First-principles data

At the LAK on r2SCAN geometries level, an In atom (with a share of the trapped electrons; neighbours O at 2.11, 2.12, 2.19 and 2.36 Å; nearest metal In at 3.07 Å; 1.75 Å from the defect) at an O vacancy (charge 0; the missing O was bonded to 3 In and 1 Ga; nearest metals In at 1.8 Å, In at 2.0 Å, In at 2.2 Å, Ga at 2.4 Å and Ga at 3.3 Å) in a-InGaZnO4 (remark: such values missed their lab check, which had only other elements; a learned potential made the glass) shows a ¹¹⁵In NMR quadrupolar coupling parameter C_Q of -135 MHz and an EFG asymmetry parameter η of 0.41.